First-principles data

Calculations on MgO (magnesium oxide) (#194) with a fit to the RPA's screening (on r2SCAN's bands) yield an inverse range of the screening of 1.44 Å⁻¹.
Calculations on the (0001) surface of Zn8Hf12N9 (P-3) with r2SCAN yield a surface energy of 0.72 J/m².
With r2SCAN, we obtain for the Ti₄N₅(11̄0) surface (#2) a surface energy of 1.28 J/m².
Calculations on HfAu9 (C2/m) with r2SCAN yield an energy of formation of -0.20 eV per atom.